Relaxed structures from a DFT study of interstitial Ag near the interface of amorphous HfO2 on amorphous InGaZn4O7

They can include metastable forms and reference structures, such as a clean host or a free molecule. Learned potentials proposed many of the starting structures, and made any amorphous part.

A periodic cell (AgGa22Hf80In22O314Zn88, charge +3), relaxed in HSE06:
527
Lattice="11 11 0 -11 11 0 0 0 26.5684" pbc="T T T"
O 4.641 8.664 0.032
O -6.634 8.623 0.242
O 3.021 6.545 0.577
O -0.014 7.121 0.572
O 0.183 18.497 0.618
O 2.839 17.482 0.69
In 1.471 2.559 0.835
Zn 5.435 12.771 0.773
O -4.245 8.895 0.931
O -1.275 9.477 0.946
O 9.626 9.648 1.044
O 1.979 10.043 1.043
Zn 0.136 10.796 1.024
In 1.144 13.681 0.965
Zn -3.696 7.009 1.11
Zn 0.09 21.879 1.063
O -4.925 5.431 1.261
Zn 3.026 8.441 1.323
O -9.153 10.047 1.331
O -5.005 16.363 1.32
O 1.372 4.524 1.426
Zn -8.285 8.37 1.469
In 7.751 10.473 1.522
O -5.833 10.942 1.528
Zn -5.112 12.756 1.457
Zn -1.373 16.259 1.47
In -3.045 10.406 1.645
O 0.672 15.697 1.583
O 5.287 11.028 1.763
Ag 6.89 7.346 1.872
Zn 4.403 17.103 1.937
O -0.165 1.63 2.049
Zn 4.33 6.012 1.987
Zn -7.693 11.075 2.125
Zn 3.279 11.127 2.073
O -0.216 12.499 2.107
Zn -0.865 7.834 2.212
Zn -0.796 19.191 2.235
O 2.564 12.958 2.318
O -3.245 12.307 2.397
O 5.435 13.885 2.4
Zn -5.537 9.101 2.52
O -8.388 12.878 2.453
Zn -4.161 4.239 2.615
O -1.992 17.726 2.598
O -2.199 3.966 2.714
O -2.152 14.992 2.736
O -2.605 7.14 2.762
O 7.85 12.096 2.817
O -5.544 14.069 2.755
Zn -4.183 15.384 2.767
Ga -1.716 2.242 2.923
O -6.874 7.788 2.899
O 4.105 7.824 2.886
Ga -1.792 13.212 2.912
Zn 1.44 5.146 3.206
O 7.146 9.29 3.215
Zn 1.536 16.178 3.187
Zn 5.226 9.341 3.275
Zn 5.952 12.181 3.417
O 3.495 16.352 3.548
O 3.429 5.386 3.625
O -4.014 9.865 3.606
In 3.727 14.224 3.648
Zn 1.002 1.837 3.718
O 0.059 6.446 3.67
Zn 0.958 12.833 3.774
In -7.279 14.182 3.769
O -0.794 9.12 3.939
O -7.043 10.576 3.986
O 3.868 10.612 3.956
O -0.697 20.065 4.031
In -2.038 5.61 4.116
O 0.261 17.192 4.199
O 1.71 3.524 4.434
Zn -5.249 11.218 4.4
O 1.74 14.492 4.401
In -1.954 16.665 4.367
O -4.041 4.846 4.514
Zn -2.83 8.628 4.481
O -0.946 1.831 4.607
O 2.111 8.328 4.597
O -1.069 12.829 4.602
O 2.17 19.349 4.594
Ga 3.511 6.98 4.668
O -3.923 15.873 4.661
Ga 3.569 18 4.657
Ga 0.336 7.892 4.791
Zn 8.252 8.863 4.754
Zn -0.869 10.876 4.805
Zn 10.248 10.893 4.785
O 5.029 13.155 4.923
Ga 0.436 18.856 4.911
O -9.701 11.287 5.113
O 1.237 11.286 5.082
O -6.039 13.061 5.12
Ga -8.25 10.01 5.184
Ga 2.68 10.002 5.168
Zn -4.67 14.345 5.527
O 5.039 7.428 5.61
Zn 6.384 14.385 5.584
O -2.764 7.108 5.665
O -5.952 7.399 5.664
O -2.741 18.196 5.73
O -0.995 4.915 5.85
Zn 0.962 15.767 5.812
Zn 1.019 4.673 5.906
Zn -4.524 6.131 6.037
O -2.142 10.34 6.148
O 8.87 10.323 6.065
O -1.084 15.881 6.087
Zn -4.536 17.156 6.127
Zn -1.414 3.021 6.174
O 2.391 6.08 6.241
O 2.443 17.099 6.217
O 6.019 10.777 6.323
Zn -1.441 13.978 6.255
O -5.014 10.823 6.39
O 0.043 7.878 6.593
Zn 4.702 12.175 6.589
Ga 1.203 12.354 6.643
Ga 1.186 1.35 6.658
Zn 5.348 8.984 6.747
O 7.771 13.378 6.701
O 0.088 18.906 6.699
Zn -5.649 8.958 6.764
Zn -6.338 12.272 6.828
O -3.27 13.379 6.774
O -7.713 9.482 6.905
O 3.265 9.459 6.862
Ga 7.634 11.463 6.892
O 0.515 14.009 6.903
O -5.653 15.542 6.912
O 5.377 15.55 6.906
O 0.496 3.005 6.953
Ga -3.344 11.464 6.963
In -1.566 6.526 7.332
O 2.89 12.083 7.313
Zn -0.804 9.542 7.405
O -8.168 12.103 7.433
In -1.574 17.563 7.448
Zn -0.788 20.559 7.435
Zn 3.676 5.281 7.532
Zn 3.689 16.284 7.495
Zn 1.961 7.656 7.563
Zn 1.999 18.664 7.61
O 0.038 0.333 7.687
O 0.067 11.331 7.674
O -3.342 5.471 8.03
O -3.394 16.52 8.05
O -4.669 8.313 8.363
O 6.318 8.303 8.354
Ga 2.667 10.451 8.439
O 5.242 12.994 8.38
Ga -8.336 10.455 8.498
O -5.779 13.026 8.541
In -4.443 14.661 8.453
In 6.55 14.652 8.459
O -0.311 5.573 8.733
O 7.714 11.235 8.707
Zn 0.667 14.9 8.701
Zn 0.64 3.887 8.753
O -1.628 8.368 8.766
O 1.405 9.122 8.795
O -3.329 11.239 8.771
O -0.286 16.586 8.795
O -1.638 19.387 8.78
O 2.606 4.149 8.928
O 3.448 6.891 8.853
O 2.639 15.147 8.885
O 3.464 17.898 8.868
O 1.417 20.13 8.857
Zn 3.359 13.341 9.134
Zn -7.697 13.351 9.245
Ga 0.237 0.917 9.439
Ga 0.248 11.929 9.419
Zn -6.367 8.342 9.482
Zn 4.621 8.334 9.462
Zn 5.746 11.527 9.524
In -4.247 6.452 9.609
O -6.815 10.24 9.621
O 4.187 10.236 9.569
Zn -5.268 11.534 9.648
In -4.272 17.449 9.67
O -0.32 2.584 9.823
In -3.307 9.332 9.814
In 7.672 9.339 9.802
O -8.968 11.778 9.848
O 2.058 11.784 9.759
O -0.283 13.604 9.807
O 5.359 15.894 10.036
O -5.669 15.898 10.061
In -0.079 8.946 10.29
In -0.085 19.941 10.332
O -0.878 10.886 10.373
O 10.107 10.873 10.381
Zn -2.755 12.348 10.439
Zn 8.259 12.338 10.404
O -3.644 14.12 10.421
O 7.358 14.104 10.408
In 3.289 5.519 10.476
Ga -0.723 5.931 10.462
In 3.316 16.493 10.46
Ga -0.709 16.913 10.519
O -2.567 6.118 10.888
O -4.92 7.987 10.86
O 6.056 8.008 10.867
O -2.564 17.113 10.911
O 6.876 10.994 11.045
O 4.072 13.093 10.993
O 0.522 7.138 11.058
O -4.096 10.977 11.112
O -6.935 13.077 11.069
O 0.505 18.144 11.121
Zn -5.442 14.344 11.381
Zn 5.569 14.328 11.375
O -2.061 8.874 11.495
In 3.345 10.998 11.493
O -2.088 19.882 11.496
Zn -2.567 4.259 11.619
In -7.676 10.98 11.553
Zn -2.569 15.255 11.644
O -0.567 4.558 11.707
Zn -0.233 2.622 11.779
Zn -0.218 13.618 11.764
O -0.569 15.544 11.753
O 1.603 9.842 11.913
O 3.694 6.959 12.023
O -9.404 9.814 11.958
O 3.715 17.927 12.039
O 2.313 4.609 12.114
Zn 2.043 7.987 12.15
O 2.32 15.6 12.093
Zn -1.573 10.629 12.232
Zn 9.419 10.629 12.24
Zn 2.065 18.962 12.172
O -1.915 12.606 12.286
O 9.075 12.598 12.278
Zn -8.254 13.67 12.423
Zn 2.757 13.663 12.398
Zn -2.701 7.385 12.54
Ga -5.83 7.947 12.556
Ga 5.148 7.963 12.577
O -6.296 9.73 12.598
O 4.703 9.758 12.587
Zn -2.699 18.397 12.557
Zn 6.374 10.792 12.906
O 1.02 1.842 12.996
Zn -4.638 10.778 12.952
O 1.022 12.845 12.995
Zn 0.564 5.447 13.069
Zn 0.585 16.436 13.093
O -5.856 15.002 13.191
O 5.148 15.008 13.176
O -4.465 7.033 13.423
O 6.529 7.02 13.407
O 3.725 11.977 13.418
O -7.273 11.934 13.479
O -2.811 4.103 13.551
O -2.809 15.1 13.575
Zn 3.483 5.078 13.669
Zn -9.952 10.87 13.71
Zn 1.049 10.882 13.681
Zn 3.483 16.091 13.657
O 1.379 7.135 13.756
O -4.454 12.61 13.794
O 6.543 12.614 13.767
Ga -2.729 13.271 13.85
Ga 8.267 13.274 13.841
O 1.412 18.114 13.785
O -1.46 6.668 13.885
O -0.801 9.991 13.879
O -1.45 17.672 13.895
O -0.79 20.973 13.87
Zn -4.498 5.088 13.96
Zn -4.502 16.082 13.964
O 7.166 9.58 14.25
Zn -0.269 8.135 14.304
O -3.854 9.589 14.302
Zn -0.236 19.123 14.311
O 2.962 3.191 14.435
O 2.959 14.206 14.423
O -0.061 4.277 14.646
Zn -6.926 10.253 14.619
Zn 4.062 10.276 14.57
O -6.492 8.198 14.746
O 4.501 8.186 14.693
Hf -6.186 13.219 14.692
Hf 4.812 13.239 14.669
O -0.054 15.276 14.667
O -8.818 9.734 14.924
O 2.181 9.747 14.887
Hf 1.134 2.695 14.999
Hf 1.147 13.696 15.007
O -1.707 12.529 15.182
O 9.308 12.525 15.159
Hf -1.716 5.264 15.343
Hf 8.732 10.321 15.345
Hf -1.711 16.265 15.347
Hf 2.556 7.722 15.386
Hf -2.273 10.339 15.367
Hf 2.577 18.71 15.43
O 3.082 5.762 15.464
Hf -4.504 7.838 15.52
Hf 6.502 7.834 15.487
O 3.1 16.753 15.477
O -3.735 5.891 15.61
O -10.035 11.869 15.633
O 0.966 11.868 15.629
O -3.729 16.89 15.608
O -6.225 11.68 16.034
O 4.765 11.672 15.986
O 5.102 14.758 16.05
O 0.62 7.978 16.135
O -2.542 8.354 16.11
O -5.881 14.766 16.056
O -2.544 19.347 16.093
O -2.787 3.764 16.233
O 0.638 18.949 16.155
O -2.789 14.776 16.258
O 7.532 11.462 16.515
O -0.779 10.023 16.632
O -3.462 11.464 16.567
O -0.768 20.999 16.605
O 1.829 3.308 16.833
O 1.844 14.297 16.847
Hf -9.705 10.264 16.867
Hf 1.289 10.266 16.86
O -5.615 6.54 17.03
O 5.385 6.535 16.995
O -5.134 9.082 17.021
O 5.865 9.084 16.965
Hf 3.389 4.62 17.132
O -1.171 6.031 17.133
Hf 3.397 15.618 17.146
O -1.186 17.027 17.148
O -8.107 8.727 17.22
O 2.874 8.731 17.173
Hf 8.758 13.048 17.179
Hf -2.248 13.065 17.204
Hf -4.401 4.698 17.361
Hf -0.942 8.049 17.424
Hf -4.41 15.697 17.352
Hf -0.937 19.044 17.419
Hf 5.842 11.044 17.623
Hf -5.156 11.039 17.672
O -0.757 3.489 18.086
Hf 4.467 7.906 18.135
O -9.054 11.657 18.108
O 1.922 11.662 18.119
O -0.727 14.504 18.075
Hf -6.517 7.906 18.19
O -0.844 1.008 18.282
O 2.98 6.191 18.348
O -0.858 12.035 18.328
O -3.759 13.822 18.308
O 7.25 13.808 18.289
O 3.014 17.191 18.393
Hf 0.91 2.266 18.515
Hf 0.914 13.282 18.542
O -6.104 15.242 18.513
O 4.891 15.216 18.517
O 0.3 9.362 18.637
O 0.293 20.368 18.639
O -3.314 5.76 18.738
O -3.301 16.818 18.782
O -2.244 8.64 18.938
O 4.71 9.849 18.909
O -2.255 19.621 18.916
O -6.287 9.858 18.993
O -3.522 11.214 19.025
O 7.493 11.224 18.972
O 2.329 3.752 19.238
Hf -1.45 5.08 19.184
O -5.898 12.461 19.228
O 5.035 12.453 19.178
Hf -1.4 16.076 19.201
O 2.32 14.742 19.264
O 0.324 6.818 19.391
O 0.349 17.809 19.392
Hf -1.64 10.582 19.569
Hf 9.367 10.572 19.565
O 5.606 7.359 19.772
O -5.328 7.445 19.853
Hf 1.865 5.617 20.096
Hf -6.806 14.195 20.095
Hf 4.195 14.181 20.097
Hf 1.884 16.625 20.142
Hf 7.219 12.954 20.21
Hf -3.341 18.52 20.17
Hf -3.31 7.701 20.337
Hf 1.027 8.662 20.343
Hf -3.803 12.943 20.254
Hf 1.053 19.722 20.349
O -2.377 3.634 20.418
O -2.36 14.605 20.359
O 0.619 1.949 20.518
Hf 4.329 10.918 20.505
O 2.385 10.208 20.567
Hf -6.649 10.955 20.58
O 0.631 12.973 20.586
O -0.064 4.633 20.748
O 2.734 7.513 20.662
O -8.601 10.25 20.66
O 2.752 18.55 20.721
O -2.036 12.096 20.834
O 8.98 12.121 20.796
O -0.056 15.632 20.779
O -2.008 6.381 20.933
O 5.956 14.38 21.04
O -1.977 17.349 20.953
O -0.119 10.276 21.059
O -5.088 14.332 21.131
O -0.135 21.282 21.063
O 3.585 4.951 21.218
O -7.679 12.635 21.185
O 3.595 15.913 21.183
O -2.611 9.499 21.334
O 8.406 9.502 21.312
O 6.165 11.494 21.319
O 3.335 12.578 21.322
O -4.827 11.496 21.442
Hf -0.981 2.712 21.565
Hf 4.686 7.324 21.607
Hf -1.057 13.707 21.598
Hf -6.269 7.462 21.664
O 4.773 9.381 21.763
Hf 1.523 11.566 21.8
Hf -9.443 11.69 21.865
O 6.761 7.91 22.031
O -6.284 9.47 21.976
O -0.034 7.938 22.094
O -0.004 18.894 22.055
O -4.27 7.994 22.208
O 1.409 5.887 22.331
Hf -0.749 5.864 22.444
O 1.489 16.833 22.372
Hf 6.705 10 22.492
Hf -0.709 16.861 22.473
O 5.819 5.84 22.575
O -5.324 5.869 22.628
O 7.926 13.478 22.697
O -3.02 13.557 22.73
Hf -4.373 10.076 22.767
Hf 6.705 15.107 22.83
O 1.692 3.186 22.92
Hf -1.073 9.829 22.9
O -0.22 12.115 22.925
Hf -1.04 20.773 22.907
O -0.196 1.139 22.961
Hf -4.449 15.001 22.974
Hf 2.927 4.599 23.147
O -9.623 9.745 23.09
O 1.551 9.695 23.087
O -0.73 3.929 23.218
Hf 3.334 15.91 23.21
O 3.624 7.256 23.335
O -0.473 14.885 23.26
O -2.726 5.52 23.413
O 3.62 18.2 23.362
Hf 1.607 18.689 23.418
Hf 1.597 7.67 23.46
O 4.88 14.513 23.486
O -2.684 16.432 23.459
O 8.281 10.77 23.627
O -2.665 10.897 23.605
O -6.388 14.452 23.62
O 2.381 14.273 23.735
O -8.645 11.938 23.808
O 2.169 11.944 23.816
O -2.101 19.092 23.809
O -2.144 8.289 23.851
Hf -3.912 18.059 23.904
O 5.723 11.65 24.025
Hf -3.888 7.097 24.14
O 5.944 8.868 24.197
O -5.196 11.618 24.261
Hf 4.002 12.876 24.336
Hf 0.533 13.387 24.426
Hf 0.52 2.475 24.49
O 0.017 6.752 24.519
O -4.944 8.893 24.545
Hf 7.798 12.526 24.543
O 0.109 17.787 24.501
Hf -3.188 12.501 24.725
O 2.513 5.684 24.828
O -0.221 9.731 24.887
Hf -6.937 12.854 24.865
O 2.517 16.736 24.922
O -0.304 20.648 24.922
Zn -1.868 4.152 24.953
O -3.902 14.49 24.964
O 7.162 14.576 24.951
Zn -1.94 15.243 24.992
O -1.477 2.1 25.149
Hf -9.204 10.443 25.084
O 5.702 6.097 25.167
O -5.441 6.155 25.229
Hf 1.848 10.392 25.162
O -1.424 13.299 25.244
O 2.256 19.463 25.192
O 2.261 8.395 25.266
Hf 4.02 7.151 25.421
O 2.395 2.926 25.541
Hf -7.116 7.214 25.548
O 3.752 11.108 25.588
O -0.002 4.136 25.733
Hf -1.138 8.094 25.695
Hf 5.593 10.192 25.668
O -7.315 11.001 25.743
O 0.873 14.791 25.845
Hf -1.207 19.084 25.762
O -2.797 6.956 25.929
O 4.492 13.812 26.045
O 0.794 0.954 26.068
Hf -5.432 10.171 26.118
O 0.92 12.039 26.099
Zn 5.767 15.396 26.094
O 7.72 7.835 26.168
Zn -5.14 15.35 26.249
O -1.315 16.63 26.187
O 7.455 9.251 26.268
Hf 0.97 16.789 26.283
Hf 1.133 5.681 26.362
O -3.668 11.355 26.36
O 6.952 11.702 26.376
O -5.952 13.548 26.428
